First-principles data

Compound; Symmetry; Functional; Remark; Result
chalcopyrite AgGaTe2(110)/monoclinic AlNbO4(20-1); -; r2SCAN+rVV10 with HSE06 band edges; -; "VBO (AgGaTe2 − AlNbO4) 2.55 eV; CBO (AgGaTe2 − AlNbO4) -1.50 eV"
Fm-3m Co2MnSi(110) on P21/m PbTi3O7(100), fit 2; -; r2SCAN+rVV10 with HSE06 band edges; this method failed a lab check: a barrier's change between two metals on one substrate; "n-type SBH 1.18 eV; p-type SBH 2.10 eV"
Ta3AlC2; P63/mmc; r2SCAN meta-GGA; -; "G-modulus 170 GPa; Young's modulus E 412 GPa"
R-3m Bi2Se3(0001) on F-43m CdSe(111)A; -; r2SCAN+rVV10 with HSE06 band edges; -; "VBO (Bi2Se3 − CdSe) 0.800 eV; CBO (Bi2Se3 − CdSe) -0.369 eV"